Within PBEsol, Y₂TlP₃ (P6̄m2) is found to have a volume of 22.6 Å³ per atom.
Within r2SCAN, GeSiO₄ (Imm2) (at 7.5 GPa) is found to have a volume of 15.6 Å³ per atom.
Within PBEsol, Ga₆Al₂P₇As (P3m1) ((0001) biaxial strain, ε = +2.25%) is found to have a volume of 21.2 Å³ per atom.
Within SevenNet-0 (machine-learned potential), MgHg3Zn4S8 (Pm) (+0.75% uniaxial strain along [100]) is found to have a volume of 23.1 Å³ per atom.
Within PBEsol, Sr₂HfSnO₆ (P4/mmm) (at 2.5 GPa) is found to have a volume of 13.4 Å³ per atom.
Within PET-OMAD-S (machine-learned potential), Ir₇Pt (Cmmm) ((010) biaxial strain, ε = +2.4%) is found to have a volume of 14.6 Å³ per atom.
SnGe₃Te₄ (Cm) ((001) biaxial strain, ε = -1%) was studied in PBEsol (remark: doubtful: this method may have relaxed the cell to another structure than the given one), where its volume equals 27.0 Å³ per atom.
Within PET-MAD-S 1.6 (machine-learned potential), Sc3YIn2Ga3N9 (P31m) (-1% uniaxial strain along [1-100]) is found to have a volume of 11.2 Å³ per atom.